DFT results

formula & symmetry & case & experimental value & theory & remark & result \\
\hline
Sr2ZrTiO6 & I4/m & Y substituting for Zr, 1 in 4 & - & optB88-vdW & doubtful: it includes the strain energy of another functional's geometry & substitutional energy 2.81 eV \\
SiGe & Cm & neutral Li interstitial, under -2% of biaxial strain in the (11-20) plane ({110} on the underlying cubic axes), 32-atom cell & - & GFN1-xTB (tight binding) & - & theoretical highest occupied to lowest unoccupied eigenvalue gap 0.000 eV \\
Sb2SSeTe & R3m & - & - & r2SCAN+D4 & - & m$_{e}$* 0.60 m₀ \\
D019 Fe$_{3}$Ga & - & (0001) facet, 6.2-Å-thick slab & - & GGA-PBEsol & - & magnetic moment 1.71 μB per atom \\
orthorhombic Pd$_{4}$Ni$_{2}$Ge$_{3}$ & Amm2 & - & - & GGA-PBEsol & - & G$_{VRH}$ 49.75 GPa; Hill-averaged Young's modulus 137.0 GPa; Poisson's ratio (Voigt–Reuss–Hill average) 0.377 \\
cubic LaAlO$_{3}$ & Pm$\bar{3}$m & - & LaAlO3 (phase not stated): band gap = 5.8 eV & PBE0+D3(BJ) & - & theoretical band gap 5.56 eV \\
tetragonal Ru$_{3}$IrNi$_{2}$Al$_{6}$ & P4mm & neutral aluminum-on-nickel antisite (AlNi) (site 2 of 2), 24-atom supercell & - & GGA-PBE & - & N(E) within ~0.4 eV of E$_{F}$ 0.353 states/eV per atom \\
monoclinic NbVO$_{5}$ & Cm & (010) facet, 3.7-Å-thick slab & - & r²SCAN & - & average nearest-neighbor distance 1.736 Å; geometric slab thickness excluding atomic radii 2.764 Å; shortest interatomic distance d$_{min}$ 1.600 Å \\
orthorhombic FeNiB$_{2}$ & Pmn2$_{1}$ & (010) facet, 15.3-Å-thick slab & - & r²SCAN & - & N(E) within ~0.2 eV of E$_{F}$ 0.488 states/eV per atom \\
trigonal MoSSe & P$\bar{3}$m1 & 2D sheet, 4L & - & PBE+D3(BJ) & - & CBM depth below vacuum 4.63 eV \\
hcp Y & P6$_{3}$/mmc & - & - & vdW-DF-C09 & - & N(E) within ~0.2 eV of E$_{F}$ 1.942 states/eV per atom; average Fermi velocity 2.580 10⁵ m/s \\
InGaTe2 & P63mc & sheet, 3 layers & - & PBE+D3(BJ) & doubtful & CBM depth below vacuum 4.13 eV \\